When Sb substituting for Te (next to 3 Ta) in TaW3Se6Te2 (P3m1) (1 in 6) is calculated with DFT-r2SCAN, the density of states within about 0.4 eV of the Fermi level is 0.220 states/eV per atom. We ran HISS on Pd₃In (Pm-3m) and found that its density of states within about 0.4 eV of the Fermi level is 0.412 states/eV per atom.